PBEsol+DMFT at 600 K, paramagnetic run on Mn2O4B [P2_1/c, #14] finished: largest unscreened (instantaneous) local moment along one axis within DMFT = 4.86 Bohr magnetons, largest PM-state long-lived site magnetic moment along one axis calculated with DMFT = 4.8 Bohr magnetons, E_g (DMFT, paramagnetic) = 2.5 eV
PBEsol+DMFT at 600 K, paramagnetic run on Mn3S4 [P-1, #2] finished: largest unscreened (instantaneous) local moment along one axis within DMFT = 4.66 Bohr magnetons, largest PM-state long-lived site magnetic moment along one axis calculated with DMFT = 4.6 Bohr magnetons, E_g (DMFT, paramagnetic) = 0.2 eV
PBEsol+DMFT at 600 K, paramagnetic run on colquiriite-type CrCaLiF6 finished: largest unscreened (instantaneous) local moment along one axis within DMFT = 3.01 Bohr magnetons, largest PM-state long-lived site magnetic moment along one axis calculated with DMFT = 2.9 Bohr magnetons, E_g (DMFT, paramagnetic) = 5.0 eV
PBEsol+DMFT at 600 K, paramagnetic run on Mn3Ti3O8 [P2221] finished: largest unscreened (instantaneous) local moment along one axis within DMFT = 4.84 Bohr magnetons, largest PM-state long-lived site magnetic moment along one axis calculated with DMFT = 4.8 Bohr magnetons, E_g (DMFT, paramagnetic) = 0.9 eV
PBEsol+DMFT at 600 K, paramagnetic run on CrRuBr6 [P2/c] finished: largest unscreened (instantaneous) local moment along one axis within DMFT = 3.34 Bohr magnetons, largest PM-state long-lived site magnetic moment along one axis calculated with DMFT = 3.2 Bohr magnetons
PBEsol+DMFT at 600 K, paramagnetic run on calcite-type CrBO3 finished: largest unscreened (instantaneous) local moment along one axis within DMFT = 3.10 Bohr magnetons, largest PM-state long-lived site magnetic moment along one axis calculated with DMFT = 3.0 Bohr magnetons, E_g (DMFT, paramagnetic) = 2.7 eV
PBEsol+DMFT at 600 K, paramagnetic run on Ta2CrO6 [P2_1/c, #14] finished: largest unscreened (instantaneous) local moment along one axis within DMFT = 3.90 Bohr magnetons, largest PM-state long-lived site magnetic moment along one axis calculated with DMFT = 3.8 Bohr magnetons, E_g (DMFT, paramagnetic) = 1.3 eV
PBEsol+DMFT at 600 K, paramagnetic run on Cr3Li3SiO8 [P2/m, #10] finished: largest unscreened (instantaneous) local moment along one axis within DMFT = 3.06 Bohr magnetons, largest PM-state long-lived site magnetic moment along one axis calculated with DMFT = 2.9 Bohr magnetons, E_g (DMFT, paramagnetic) = 2.8 eV
PBEsol+DMFT at 600 K, paramagnetic run on orthorhombic CrLaO3 finished: largest unscreened (instantaneous) local moment along one axis within DMFT = 3.03 Bohr magnetons, largest PM-state long-lived site magnetic moment along one axis calculated with DMFT = 2.9 Bohr magnetons, E_g (DMFT, paramagnetic) = 2.5 eV; vs lab value: optical gap 3.4 eV (orthorhombic, optical measurement)
PBEsol+DMFT at 600 K, paramagnetic run on o-FeLuO3 finished: largest unscreened (instantaneous) local moment along one axis within DMFT = 4.69 Bohr magnetons, largest PM-state long-lived site magnetic moment along one axis calculated with DMFT = 4.7 Bohr magnetons, E_g (DMFT, paramagnetic) = 3.2 eV; vs lab value: optical gap 2.06 eV (orthorhombic perovskite, powder, UV-visible absorbance)
PBEsol+DMFT at 600 K, paramagnetic run on 4H-MnBaO3 finished: largest unscreened (instantaneous) local moment along one axis within DMFT = 3.15 Bohr magnetons, largest PM-state long-lived site magnetic moment along one axis calculated with DMFT = 2.9 Bohr magnetons, E_g (DMFT, paramagnetic) = 1.8 eV
PBEsol+DMFT at 600 K, paramagnetic run on FeO [I4/mmm, #139] finished: largest unscreened (instantaneous) local moment along one axis within DMFT = 3.87 Bohr magnetons, largest PM-state long-lived site magnetic moment along one axis calculated with DMFT = 3.8 Bohr magnetons, E_g (DMFT, paramagnetic) = 2.1 eV